DFT results

* bare TiN(100), reaction Et2S → C4H9S* + H* (by C-H scission, with the H going to the surface's N; Et2S = diethyl sulfide), 1.16 nm² cell: r2SCAN+rVV10 d(H–N) of the new bond in the product 1.04 Å
* amorphous In2O3, In atom (bonded to 4 O; to 5 O without the defect; 2.75 Å from the defect) at an O vacancy holding two H (charge +2; as one H on metal and a hydroxyl; the missing O was bonded to 4 In; nearest metals In at 2.0 Å, In at 2.1 Å, In at 2.7 Å, In at 2.8 Å and In at 3.8 Å): HSE06 on r2SCAN geometries (remark: such values missed their lab check, which had only other elements; a learned potential made the glass) quadrupole coupling constant C_Q of ¹¹⁵In 269 MHz
* gas-phase dissociation GaMeBr2⁺ → GaBr2⁺ + CH3: ωB97M-V//ωB97X-D3(BJ) (remark: not checked against measurements) D(0 K) 1.13 eV
* the aqueous cleavage of the Al-O bond of Al(OH)2(H2O)-OSi(OH)3 (a cluster model of a silicate of Al) by HCl, 3 further explicit waters, etchant at 1 mol/L, its parts already together, a path on which the metal first binds the new group: PBE0-D3(BJ)/SMD//B3LYP-D4 (remark: this method missed its lab check; includes the metal's uptake of water; the metal may hold too few waters; forms with a further bridge, which can be much lower, were left out) ΔG of the product complex vs. separated reactants (25 °C) -15.3 kJ mol⁻¹
* HCOOH on CO-precovered Rh(111) (9.9 CO/nm²), slab cell with a surface area of 1.01 nm²: rev-vdW-DF2 (remark: this method missed its lab check on clean surfaces) surface binding energy of the adsorbate, E_b (negative if bound) -0.88 eV
* gaseous SnCl2(OH), name: dichloro(hydroxo)tin: ωB97M-V//ωB97X-D3(BJ) Cl 3p character of the orbital vacated on vertical ionization 30 %, Sn 5s character of the orbital vacated on vertical ionization 30 %, Sn 5p character of the orbital vacated on vertical ionization 23 %, O 2p character of the orbital vacated on vertical ionization 12 %, share of the vertical-ionization hole orbital not accounted for by the isolated atoms' occupied shells 5 %, rms radius of the orbital vacated by ionization without geometry relaxation 2.0 Å
* gaseous C5H4N (SMILES [c]1ccncc1): ωB97M-V//ωB97X-D3(BJ) (remark: not checked against measurements) EA_adiab 1.50 eV
* COOH* on Mo(110) with C5H5 preadsorbed at 2.3 nm⁻², slab cell with a surface area of 1.75 nm²: optB88-vdW//rev-vdW-DF2 (remark: the same calculation in rev-vdW-DF2 missed its lab check on clean surfaces; the clean surface's cell may differ in width) shift in adsorption energy vs. the clean surface (positive if weaker) -0.14 eV
* molybdenum phosphide (P6̄m2, no. 187), suspended (0001)-oriented film, 3.02 nm in thickness,, 19 atomic layers, P-terminated on both sides, T = 300 K, transport along [11̄00]: PBEsol + non-self-consistent spin-orbit coupling on rescaled r2SCAN geometries (remark: not checked against measurements) ballistic conductance normalised to width 21.7 G₀/nm, Sharvin conductance per unit cross section G_Sh/A 0.561 ×10¹⁵ S/m², (G_bal/A)/(G_bal/A)_bulk 0.906, bulk-normalized conductivity (CRTA, same τ as bulk) 0.668
* amorphous Si3N4 with 4.3 NH2 and 4.3 NH per nm², F atom (bonded to Cl; accepting an H bond from N; one of 3 alike) of intact adsorbed ClF3, coverage 0.86 per nm²: r2SCAN on r2SCAN+rVV10 geometries (remark: one small patch, and a learned potential made the glass; the surface is metastable, as it has a lower form; at best metastable, as a reacted form is lower; less sure, as electrons probably drifted into a level that the hole pulls down) Bader charge on F in the core-hole state, including the charge of the hole 0.05 e, Bader electron gain ΔN of the adsorbate in response to core ionization (overestimates the transferred charge) 0.34
* amorphous InGaZnO4, Zn atom (bonded to 4 O; to 5 O without the defect; 2.53 Å from the defect) at an O vacancy holding one H (charge +1; as H on metal; the missing O was bonded to 1 In, 1 Ga and 1 Zn; nearest metals Ga at 2.0 Å, In at 2.3 Å, Zn at 2.5 Å, Ga at 2.8 Å and Ga at 3.2 Å): HSE06 on r2SCAN geometries (remark: such values missed their lab check; a learned potential made the glass) ⁶⁷Zn quadrupole coupling constant (C_Q) 46.0 MHz
* Br atom elimination from MoCl₂Br upon gas-phase electron capture to leave the MoCl₂⁻ anion: B2GP-PLYP-D3(BJ)//ωB97X-D3(BJ) (remark: not checked against measurements) reaction threshold energy from thermochemistry at 0 K 1.06 eV